Calculated properties

vdW-DF3-opt2 run on Ti3Ru2Cu (P4/mmm), (110)-oriented surface, 8.6-Å-thick slab finished: WF = 4.6 eV